Calculated properties

MnFe₅Ni₆ in P4/mmm, tetragonal, -1% (001) biaxial strain / DFT-PBE / net magnetic moment: 1.47 μB/atom
TaS2, sheet, +1.6% biaxial strain in its plane / CHGNet 0.3.0 (machine-learned potential) / lowest optical phonon at the zone centre (negative if imaginary): 147.4 cm⁻¹
Ca4CSI2 in C2/m / MACE-MPA-0 (machine-learned potential) (remark: without LO-TO splitting) / highest zone-center phonon frequency: 342 cm-1
beta-CuCl, +3% (0001) biaxial strain / PET-OMat-S (machine-learned potential) / lowest optical phonon at the zone centre (negative if imaginary): 35.21 cm⁻¹